We ran HSE06 on tetragonal PdPt4MgSb (P4/mmm) (+1.5% (001) biaxial strain) and found that its computed E_gap is 0.00 eV.
When tetragonal Al3CuAg2Mo2 (P4mm) is calculated with HSE06, the computed E_gap is 0.00 eV.
We ran HSE06 on monoclinic V6Ti2Zr (C2/m) (in the ZrTi2Nb6 lattice) and found that its computed E_gap is 0.00 eV.
We ran PBEsol on monoclinic Zn4Mg2Se5Te (Cm) (+2% biaxial strain parallel to (100), zero out-of-plane strain) and found that its computed E_gap is 0.94 eV.